Computed values

Calculations on Cm5Nb2O12 [C2/m] with r2SCAN yield a nearest neighbours (Nb–O) of 1.96 Å and a nearest neighbours (Cm–O) of 2.35 Å.

Calculations on GaHf4AsN2 [P-6m2] with r2SCAN yield a nearest neighbours (Hf–N) of 2.26 Å, a nearest neighbours (Hf–As) of 2.67 Å and a nearest neighbours (Hf–Ga) of 2.88 Å.